rhombohedral LiPtF6 (R-3, #148), +1.5% equibiaxial strain in (0001) | rSCAN | DOS near E_F (about ±0.2 eV) 0.941 states/eV per atom | total energy per atom referenced to zero strain -0.138 meV per atom | avg. in-plane stress (+ = tension) 0.612 GPa
InGaAl2O6 (Cm) | r²SCAN | atomic volume 10.9 Å³ per atom
tetragonal ordered Ba1.5Sr0.5ZrNbO6 (I4mm, #107), ε_[001] = +1%, uniaxial | PBEsol | atomic volume 14.0 Å³ per atom
BiCoS3 (P4mm), +2% uniaxial strain along [001], other dimensions held | PBEsol | mean nearest-neighbour distance 2.310 Å | shortest Bi–X distance (X in the first shell) 2.824 Å | longest Bi–neighbour distance in the first coordination sphere 3.054 Å
CoPt (P63/mmc), spins alternating (0001) planes | TPSS (remark: doubtful: it includes the strain energy of another functional's geometry) | energy difference ΔE relative to the calculation started from ferromagnetic (FM) order 119.3 meV per Co atom
In3AlN4 (R3m), -3% biaxial strain in the (10-10) plane | PBEsol | lattice constant c 32.75 Å | ρ 6.456 g cm⁻³ | mean nearest-neighbour distance 2.027 Å | shortest N–X distance (X in the first shell) 1.841 Å | longest N–neighbour distance in the first coordination sphere 2.149 Å | strain perpendicular to the (10-10) plane 2.817 %
hexagonal ordered W0.5Mo0.5PBr (P-6m2, #187), pressure: 4 GPa | PBE+D3(BJ) | DOS near E_F (about ±0.2 eV) 0.830 states/eV per atom
rhombohedral Mg4Ni5Ga6 (R3m, #160) | PBE | lattice constant a 4.111 Å | lattice constant c 50.84 Å